Calculated properties

According to r2SCAN meta-GGA, trigonal Sc4Rh2Pd3 [P-3m1] has a 3d orbital population per Sc atom (occupied states) of 1.7, a scandium 3d band centre (filled states only, Fermi level at zero) of -2.59 eV, a 4d orbital population per Rh atom (occupied states) of 8.5, a rhodium 4d band centre (filled states only, Fermi level at zero) of -2.64 eV, a 4d orbital population per Pd atom (occupied states) of 9.3 and a palladium 4d band centre (filled states only, Fermi level at zero) of -3.43 eV.